First-principles data

We ran HSE06 with r2SCAN's spin-orbit shift on a bilayer with ZrSe<sub>3</sub> on top of MoS<sub>2</sub> and found that its calculated lower sheet's gap is 2.07 eV and its calculated upper sheet's gap is 1.22 eV.
When a bilayer with SnS<sub>2</sub> on top of PbI<sub>2</sub> is calculated with HSE06 with r2SCAN's spin-orbit shift, the calculated lower sheet's gap is 2.54 eV and the calculated upper sheet's gap is 2.46 eV.
We ran HSE06 with r2SCAN's spin-orbit shift on SnSe2 on HfSe3 and found that its calculated lower sheet's gap is 1.05 eV and its calculated upper sheet's gap is 1.45 eV.
We ran HSE06 with r2SCAN's spin-orbit shift on a bilayer with PtSe<sub>2</sub> on top of WSeTe and found that its calculated lower sheet's gap is 1.49 eV and its calculated upper sheet's gap is 1.74 eV.
We ran HSE06 with r2SCAN's spin-orbit shift on a bilayer with MoSi<sub>2</sub>N<sub>4</sub> on top of Cu<sub>2</sub>WS<sub>4</sub> and found that its calculated lower sheet's gap is 2.48 eV and its calculated upper sheet's gap is 2.40 eV.
When a bilayer with CF on top of BiTeCl is calculated with HSE06 with r2SCAN's spin-orbit shift, the calculated lower sheet's gap is 1.54 eV and the calculated upper sheet's gap is 4.91 eV.
We ran HSE06 with r2SCAN's spin-orbit shift on MoSTe on MoSe2 and found that its calculated lower sheet's gap is 1.79 eV and its calculated upper sheet's gap is 1.49 eV.
When a bilayer with PtSeTe on top of MoTe<sub>2</sub> is calculated with HSE06 with r2SCAN's spin-orbit shift, the calculated lower sheet's gap is 1.37 eV and the calculated upper sheet's gap is 1.13 eV.
When a bilayer with BiBrTe on top of antimonene is calculated with HSE06 with r2SCAN's spin-orbit shift, the calculated lower sheet's gap is 1.47 eV and the calculated upper sheet's gap is 1.41 eV.
We ran HSE06 with r2SCAN's spin-orbit shift on a bilayer with GaS on top of GeSe and found that its calculated lower sheet's gap is 1.82 eV and its calculated upper sheet's gap is 3.30 eV.
When CF on CdPSe3 is calculated with HSE06 with r2SCAN's spin-orbit shift, the calculated lower sheet's gap is 2.37 eV and the calculated upper sheet's gap is 4.91 eV.
When a bilayer with WSeS on top of BiTeI is calculated with HSE06 with r2SCAN's spin-orbit shift, the calculated lower sheet's gap is 1.17 eV and the calculated upper sheet's gap is 1.90 eV.
When a bilayer with MgI<sub>2</sub> on top of CdI<sub>2</sub> is calculated with HSE06 with r2SCAN's spin-orbit shift, the calculated lower sheet's gap is 3.12 eV and the calculated upper sheet's gap is 4.25 eV.
We ran HSE06 with r2SCAN's spin-orbit shift on a bilayer with PtTeS on top of PtTeSe and found that its calculated lower sheet's gap is 1.13 eV and its calculated upper sheet's gap is 1.23 eV.
We ran HSE06 with r2SCAN's spin-orbit shift on a bilayer with PbI<sub>2</sub> on top of BiOI and found that its calculated lower sheet's gap is 2.01 eV and its calculated upper sheet's gap is 2.54 eV.
We ran HSE06 with r2SCAN's spin-orbit shift on a bilayer with LaOI on top of In2Se3-tet and found that its calculated lower sheet's gap is 1.50 eV and its calculated upper sheet's gap is 4.50 eV.
When InOCl on arsenene is calculated with HSE06 with r2SCAN's spin-orbit shift, the calculated lower sheet's gap is 2.12 eV and the calculated upper sheet's gap is 4.25 eV.
When a bilayer with ZrSe<sub>3</sub> on top of BiTeI is calculated with HSE06 with r2SCAN's spin-orbit shift, the calculated lower sheet's gap is 1.17 eV and the calculated upper sheet's gap is 1.22 eV.
We ran HSE06 with r2SCAN's spin-orbit shift on a bilayer with ScOBr on top of HfS<sub>3</sub> and found that its calculated lower sheet's gap is 1.94 eV and its calculated upper sheet's gap is 4.83 eV.
We ran HSE06 with r2SCAN's spin-orbit shift on a bilayer with MoTe<sub>2</sub> on top of W<sub>0.75</sub>Mo<sub>0.25</sub>Se<sub>2</sub> and found that its calculated lower sheet's gap is 1.74 eV and its calculated upper sheet's gap is 1.37 eV.
When a bilayer with Bi<sub>2</sub>Te<sub>3</sub> on top of TiNBr is calculated with HSE06 with r2SCAN's spin-orbit shift (remark: unreliable, as it has next to no gap), the calculated lower sheet's gap is 1.60 eV.
When a bilayer with InOCl on top of GaS is calculated with HSE06 with r2SCAN's spin-orbit shift, the calculated lower sheet's gap is 3.30 eV and the calculated upper sheet's gap is 4.25 eV.